{"compound": "electron-impact ion-pair formation from gas-phase SbFBr giving SbBr⁺ and F⁻", "method": "CCSD(T)//ωB97X-D3(BJ)", "remark": "not checked against measurements", "Eth (thermochemical, 0 K) [eV]": 9.19}
{"compound": "gas-phase dissociative ionization e⁻ + InCl3(PMe3) → InCl3⁺ + PMe3 + 2 e⁻", "method": "PBE0-D3(BJ)//ωB97X-D3(BJ)", "remark": "not checked against measurements", "Eth (thermochemical, 0 K) [eV]": 12.41}
{"compound": "SH⁻ + SbCl2 fragmentation channel in DEA to gaseous SbCl2(SH)", "method": "r²SCAN-D4//ωB97X-D3(BJ)", "remark": "not checked against measurements", "Eth (thermochemical, 0 K) [eV]": 0.34}
{"compound": "CH2⁻ + CF3 fragmentation channel in DEA to gaseous CF3CH2", "system": "parent molecule: 2,2,2-trifluoroethyl radical", "method": "CCSD(T)//ωB97X-D3(BJ)", "remark": "not checked against measurements", "Eth (thermochemical, 0 K) [eV]": 3.94}
{"compound": "gas-phase DEA pathway of Mg(O2CH)2 with Mg(O2CH)⁻ as the ionic fragment and O2CH as the neutral fragment", "method": "PBE0-D3(BJ)//ωB97X-D3(BJ)", "remark": "not checked against measurements", "Eth (thermochemical, 0 K) [eV]": 4.37}
{"compound": "electron-impact ion-pair formation from gas-phase SiCl2(OH2) giving SiCl(OH2)⁺ and Cl⁻", "method": "ωB97M-V//ωB97X-D3(BJ)", "remark": "not checked against measurements", "Eth (thermochemical, 0 K) [eV]": 7.06}
{"compound": "gas-phase electron-impact dissociative ionization FeCl + e⁻ → Fe⁺ + Cl + 2e⁻", "method": "ωB97M-V//ωB97X-D3(BJ)", "remark": "not checked against measurements; a ground state's spin is unsure", "Eth (thermochemical, 0 K) [eV]": 11.41}
{"compound": "gas-phase ion-pair formation e⁻ + Ru(allyl)Br(CO) → Ru(allyl)Br⁻ + CO⁺ + e⁻", "method": "PBE0-D3(BJ)//ωB97X-D3(BJ)", "remark": "not checked against measurements", "Eth (thermochemical, 0 K) [eV]": 14.41}